First-principles data

AlB2-type tantalum diboride(11-20) [P6/mmm, no. 191], thickness t = 7.7 Å / PBEsol / near-Fermi-level density of states (DOS, window half-width ≈ 0.2 eV): 0.233 states/eV per atom
C1 Ca1 Fe1 [P4/nmm, no. 129] / HSE12s / near-Fermi-level density of states (DOS, window half-width ≈ 0.2 eV): 0.317 states/eV per atom